formula; case; method; remark; piezoelectric coefficient e33 [C/m²]; piezoelectric coefficient e31 [C/m²]; piezoelectric coefficient e15 [C/m²]; e31,f piezoelectric coefficient of a substrate-clamped film [C/m²]
wurtzite AlN with Gd on 33.3% of the cation sites; (0001) film at -2% biaxial strain, one quasi-random Al32Gd16N48 cell, single domain; DFT (r2SCAN); not checked against measurements; 1.25; -0.83; -0.64; -1.41
wz-AlN with a cation-site B concentration of 4.17%; fully relaxed, single Al46B2N48 SQS, single domain; DFT (r2SCAN); not checked against measurements; 1.42; -0.55; -0.26; -0.94
wurtzite-structure ZnO with 12.5% cation-site occupancy by indium and 6.25% charge-compensating metal-site vacancies; fully relaxed, single Zn39In6O48 SQS, single domain; r2SCAN+rVV10; not checked against measurements; 1.50; -0.46; -0.40; -1.35
wurtzite GaN alloyed with Ca and Zr at 16.7% and 16.7% of the cation sites, respectively; fully relaxed, single Ga32Ca8Zr8N48 SQS, single domain; hybrid DFT (HSE06); not checked against measurements; 1.34; -0.60; -0.28; -1.27
wurtzite AlN with Mg on 12.5% of the cation sites and compensating vacancies on 4.17% of the N sites; fully relaxed, single Al42Mg6N46 SQS, single domain; DFT (LDA); not checked against measurements; 1.83; -0.65; -0.39; -1.33
wurtzite ZnO with Be on 16.7% of the cation sites; stress-free, one quasi-random Zn40Be8O48 cell, single domain; DFT (PBEsol); not checked against measurements; 1.13; -0.60; -0.45; -1.12
wz-AlN with a cation-site Y concentration of 33.3%; (0001) layer biaxially strained by -2%, one quasi-random Al32Y16N48 structure, one polar domain; DFT (r2SCAN); not checked against measurements; 1.58; -0.89; -0.62; -1.68
wurtzite-structure Zn0.67Mg0.33O with 4.17% cation-site occupancy by cerium and 4.17% charge-compensating metal-site vacancies; fully relaxed, single Zn28Mg16Ce2O48 SQS, single domain; DFT (PBEsol); not checked against measurements; 1.30; -0.43; -0.38; -1.28